Simulation summary

With PBEsol, we obtain for VPtAl [P63/mmc] a volume of 14 Å³/atom.